Calculated properties

interstitial O at the coincidence interface of Si-terminated NiSi2(111) with Ti-terminated TiN(111), one solute atom per 0.88 nm², matched at 7:12 surface cells, rotated by 10.9°, TiN strained by -2.8% and -2.8%
functional: RPBE
remark: not checked against measurements; an idealized interface, with no sites tried inside the TiN
segregation energy from an interstitial site in bulk NiSi2 (negative if bound) (most stable site): -1.76 eV

interstitial B at the Σ3 (111)[1-10] symmetric tilt grain boundary in fluorite NiSi2, most stable interstitial site, one solute atom per 0.88 nm²
functional: r²SCAN
remark: not checked against measurements
segregation energy from an interstitial site in bulk NiSi2 (negative if bound): -3.49 eV